Calculated properties

## BaPTe₃ [P2₁/c]
r2SCAN+rVV10 results
formation energy: -0.9 eV/atom